Calculated properties

Al₂PAs (space group I4̄2d) was studied in MS-PBEl, where its formation energy equals -0.6 eV/atom.
intermetallic Mn₃Fe₉CoNi₂ (space group Cm) was studied in HSEsol (remark: doubtful: it includes the strain energy of another functional's geometry), where its excess enthalpy over a mechanical mixture of R3m MnFe₃Ni and R3m MnFe₃Co equals -104.6 meV atom⁻¹.
Within r2SCAN+SOC, N substituting for C in a sheet of Nb2CSe2 (1 in 9) is found to have a WF of 5.2 eV.
Within r2SCAN+SOC, intermetallic Mg₆Pd₂Zn (space group P3̄m1) is found to have a DOS near EF (about ±0.2 eV) of 0.258 states/eV per atom.
Within HSE06 hybrid DFT, the (001) face of europium(II) molybdate (EuMoO₄) (space group I4₁/a) (5.8 Å thin film) is found to have a highest spin moment of any atom of 6.777 Bohr magnetons.
Within PET-OMat-S (machine-learned potential), a neutral S vacancy (V_S) (site 1 of 5) in Cd₄Zn₃S₅Te₂ (space group R3m) (42-site supercell, all Δμ = 0 relative to the elemental phases) is found to have a formation enthalpy of 2.3 eV.
A neutral Pt vacancy (V_Pt) in yttrium platinum germanide (YPt₂Ge) (space group P6₃/mmc) (32 atoms per supercell) was studied in BLYP, where its DOS near EF (about ±0.4 eV) equals 0.454 states/eV per atom.
Within rVV10, niobium molybdenum selenide (NbMoSe₄) (space group Pmma) is found to have a bulk modulus B of 47 GPa.
Within PET-OMat-S (machine-learned potential), Ir at the Ta position (Ir_Ta) in tantalum disilicide (TaSi₂) (space group P3₂12) (1 of 9 replaced) is found to have a substitution energy of 1.4 eV.
intermetallic MnFe₂Co (space group Pmm2) was studied in PET-OMat-S (machine-learned potential), where its cell volume per atom equals 11 Å^3/atom.
Within HSE06 hybrid DFT, the (100) surface of RaBe2P2 (space group I4/mmm) (7.5 Å film) is found to have a calculated direct gap Eg,dir of 0.946 eV.
Within r2SCAN meta-GGA, lanthanum yttrium gold germanide (La₃YAu₄Ge₄) (space group C2/m) is found to have a DOS near EF (about ±0.4 eV) of 0.406 states/eV per atom and an excess enthalpy over a mechanical mixture of P63/mmc LaAuGe and P63/mmc YAuGe of 4.462 meV atom⁻¹.
Within PET-OMat-S (machine-learned potential), Sr2Ca2MgCdP4 (space group Cm) is found to have a vt (polycrystal) of 2.936 km s⁻¹ and a Debye temperature from elastic constants of 330.0 K.
Within DFT (PBEsol), intermetallic MoCu₅ (space group R32) is found to have a formation energy of 0.3 eV/atom.
Within vdW-DF3-opt1, Ti₂TaMoPt₄Al₈ (space group Fmm2) (remark: doubtful: it includes the strain energy of another functional's geometry) is found to have a formation energy of -0.5 eV/atom.
A neutral Rh vacancy (V_Rh) (site 1 of 5) in intermetallic Rh₁₄CuAl (space group P4/mmm) (32 atoms per supercell) was studied in r2SCAN meta-GGA, where its DOS near EF (about ±0.4 eV) equals 1.234 states/eV per atom.